Calculated properties

Nb12PtAl3 intermetallic (space group #47) | DFT (r2SCAN) | average Bader volume of Nb 17.4 Å3 | average Bader volume of Pt 23.1 Å3 | average Bader volume of Al 15.4 Å3
CsThTe2Br (space group #11) | r²SCAN+rVV10 | average Bader volume of Cs 39.7 Å3 | average Bader volume of Th 23.8 Å3 | average Bader volume of Te 50.6 Å3 | average Bader volume of Br 43.2 Å3
AgPbSbS3 (space group P21/c) | DFT (r2SCAN) | average Bader volume of Ag 21.0 Å3 | average Bader volume of Pb 24.9 Å3 | average Bader volume of Sb 24.0 Å3 | average Bader volume of S 26.1 Å3
YbYGe2O7 (space group #5) | DFT (r2SCAN) | average Bader volume of Yb 12.9 Å3 | average Bader volume of Y 13.2 Å3 | average Bader volume of Ge 7.6 Å3 | average Bader volume of O 15.9 Å3
Ce7BBr12 (space group #148) | r²SCAN+U | average Bader volume of Ce 23.5 Å3 | average Bader volume of B 25.0 Å3 | average Bader volume of Br 40.5 Å3
cesium potassium molybdenum fluoride (Cs2KMo3F12) (space group #166) | r²SCAN+U | average Bader volume of Cs 39.5 Å3 | average Bader volume of K 19.8 Å3 | average Bader volume of Mo 13.0 Å3 | average Bader volume of F 16.6 Å3
YMgNi4Sn2 (space group R-3m) | DFT (r2SCAN) | average Bader volume of Y 15.1 Å3 | average Bader volume of Mg 5.2 Å3 | average Bader volume of Ni 16.6 Å3 | average Bader volume of Sn 20.8 Å3
Mn2Sb3O6Cl (space group P2/c) | r²SCAN+U+rVV10 | average Bader volume of Mn 10.6 Å3 | average Bader volume of Sb 22.5 Å3 | average Bader volume of O 14.0 Å3 | average Bader volume of Cl 26.9 Å3